## yttrium manganese antimonide (YMnSb2) in P4/nmm, No. 129
AM05 results
remark: doubtful: it includes the strain energy of another functional's geometry
formation energy: -0.52 eV per atom

## Sc5Zn4Al in P4/mmm
DFT-HSE06 results
formation energy: -0.43 eV per atom

## niobium tin telluride (Nb3SnTe6) in P6322, No. 182
BEEF-vdW results
formation energy: -0.37 eV per atom

## Pd7Cd intermetallic in Fm-3m, No. 225
RPA@r2SCAN results
formation energy: -0.21 eV per atom